Computed values

Formula, Symmetry, Functional, Remark, Result
Mn2I3Cl, "C2/m, No. 12", r2SCAN+U+rVV10, -, chlorine electric field gradient (Vzz) -4.56 ×10²¹ V/m²; Cl-site field-gradient asymmetry parameter 0.41; magnitude of the Cl quadrupole coupling constant 9.01 MHz; frequency of the uppermost Cl NQR line 4.62 MHz
Y2PtIn, "P4/mmm, No. 123", DFT (r2SCAN), -, plasma energy ħω_p 4.88 eV; Fermi velocity vF (rms) 6.63 ×10⁵ m/s; ρ·λ 14.1 ×10⁻¹⁶ Ω m²; minimum unscreened plasma frequency 4.70 eV; highest plasma frequency ωp in any direction 4.97 eV; ρ × λ (best axis) 13.6 ×10⁻¹⁶ Ω m²
La2Pt7, R-3m, DFT (r2SCAN), -, average Bader charge of La 1.69 e; average Bader charge of Pt -0.48 e
Fe2SbSe3, "Pm, No. 6", DFT (r2SCAN), -, plasma energy ħω_p 2.22 eV; Fermi velocity vF (rms) 2.64 ×10⁵ m/s; ρ·λ 28.1 ×10⁻¹⁶ Ω m²; minimum unscreened plasma frequency 1.53 eV; highest plasma frequency ωp in any direction 2.74 eV; ρ × λ (best axis) 17.6 ×10⁻¹⁶ Ω m²
C14 Laves phase BaMg2, -, DFT (r2SCAN), -, real part of the dielectric constant at a wavelength of 633 nm -9.3; imaginary part of the dielectric constant at a wavelength of 633 nm 9.3
TlIn5S8, Cm, DFT (r2SCAN), -, E_form -0.75 eV per atom
Ta5Zn, "Cmmm, No. 65", DFT (r2SCAN), -, real part of the dielectric constant at a wavelength of 633 nm -2.8; imaginary part of the dielectric constant at a wavelength of 633 nm 28
Sr2LaMn3O9, "C2/c, No. 15", r2SCAN+U, -, elastic stiffness constant C11 324 GPa; elastic stiffness constant C12 106 GPa; elastic stiffness constant C13 110 GPa; elastic stiffness constant C22 303 GPa; elastic stiffness constant C23 98.8 GPa; elastic stiffness constant C33 318 GPa
La4CoRh, "C2/m, No. 12", DFT (r2SCAN), -, shear modulus G 10.2 GPa; Young's modulus 26.9 GPa; transverse contraction ratio 0.32; crystal density 6.41 g/cc; incompressibility K 19.0 GPa; universal elastic anisotropy (AU) 2.8
RbAuTe, P63/mmc, r2SCAN+rVV10, -, minimum gold–tellurium bond distance d_min 2.72 Å; minimum rubidium–gold bond distance d_min 3.73 Å
Sr3CaBi2, Ibam, r2SCAN+rVV10, -, E_form -0.92 eV per atom
Ca2MgPt2Al3, "Cm, No. 8", DFT (r2SCAN), -, total DOS at the Fermi energy calculated with SOC 0.43 per eV per atom; SOC-corrected cohesive energy 4.22 eV per atom
XeF4, "P21/c, No. 14", r2SCAN+rVV10, -, elastic stiffness constant C44 18.0 GPa; elastic stiffness constant C55 12.5 GPa; elastic stiffness constant C66 9.9 GPa; elastic stiffness constant C15 7.2 GPa; elastic stiffness constant C25 -0.3 GPa; elastic stiffness constant C35 -5.5 GPa
CaMg4S5, "C2/m, No. 12", DFT (r2SCAN), -, elastic stiffness constant C46 0.5 GPa
NbPd6Bi, "P4/mmm, No. 123", DFT (r2SCAN), "metallic, and in good metals electrons carry most of the heat", Pugh's ductility index (B/G) 3.51; vl 4.30 km s⁻¹; sound velocity vT (shear mode) 1.95 km s⁻¹; Debye-averaged speed of sound 2.20 km s⁻¹; characteristic Debye temperature Θ 258 K; minimum lattice thermal conductivity 0.71 W m⁻¹ K⁻¹
La4NiPd, "P4/mcc, No. 124", DFT (r2SCAN), -, E_form -0.32 eV per atom
ZnTiSiO5, "Cc, No. 9", DFT (r2SCAN), -, cell volume per atom 11.7 Å^3/atom
Mg5TiIn2, Amm2, DFT (r2SCAN), -, largest spin magnetic moment in an atom-centered sphere 1.51 Bohr magnetons
ThCr2Si2-type PuCo2Si2, -, DFT (r2SCAN), -, reflectivity (450 nm) 48 %; reflectivity (550 nm) 49 %; reflectivity (633 nm) 55 %; reflectivity (650 nm) 55 %
PbGa2UBr8, "P2/m, No. 10", hybrid DFT (HSE06), -, maximum absolute site-projected moment within U spheres 1.94 Bohr magnetons
RbY(TeO3)2, "Pnma, No. 62", DFT (r2SCAN), -, electron mass parallel to the b-axis 1.1 m0; electron m* (∥ a) 1.8 m0; electron effective mass along [001] 3.6 m0
CrAmO6, C2, r2SCAN+rVV10, -, B0 35 GPa
Cs2CrCl6, "P63mc, No. 186", r2SCAN+U+rVV10, -, magnetic moment on the chromium atom 2.07 Bohr magnetons
Co2WAl, "P4/mmm, No. 123", DFT (r2SCAN), -, N(EF) 0.30 per eV per atom